DFT results

DFT-PBEsol gives Ni3Al in Pm-3m (L12 structure, in shear on (111) along [-1-12], other stresses relaxed) (remark: past the first instability in PBEsol) a shortest Ni–Ni bond length at peak stress among bonds present in the unstrained crystal of 2.32 Å, a max. Ni-Ni interatomic distance at max. stress (zero-strain neighbor list) of 2.78 Å, a smallest nickel–aluminum separation at maximum stress between atoms that were neighbours at zero strain of 2.32 Å and a length of the longest original Ni–Al bond at the stress maximum of 2.78 Å.